Calculated properties

We ran PET-OMat corrected by r²SCAN, by classical dynamics on rhombohedral Sc6IrO12 in R-3 and found that its average coefficient of linear thermal expansion between 300 K and 1200 K from MD simulations using a DFT-corrected machine-learning potential is 10.6 ppm/K.

When rhombohedral NiGeO3 in R-3 is calculated with PET-OMat corrected by r²SCAN, by classical dynamics, the average coefficient of linear thermal expansion between 300 K and 1200 K from MD simulations using a DFT-corrected machine-learning potential is 10.2 ppm/K.

When orthorhombic Bi2TiO5 in Cmc2_1 is calculated with PET-MAD corrected by r²SCAN, by classical dynamics, the average coefficient of linear thermal expansion between 300 K and 1200 K from MD simulations using a DFT-corrected machine-learning potential is 11.6 ppm/K.

When monoclinic Sr12Zn2Co6O25 in C2/m is calculated with PET-OMat corrected by r²SCAN+U, by classical dynamics, the average coefficient of linear thermal expansion between 300 K and 1200 K from MD simulations using a DFT-corrected machine-learning potential is 20.2 ppm/K.